Ge<sub>3</sub>Ru<sub>6</sub>SiZn<sub>2</sub> (I4mm) by vdW-DF-cx (remark: doubtful: it includes the strain energy of another functional's geometry) -> Ru<sub>3</sub>ZnSi<sub>2</sub>–Ru<sub>3</sub>ZnGe<sub>2</sub> mixing energy (P4/mmm endmembers as reference) 7.930 meV per atom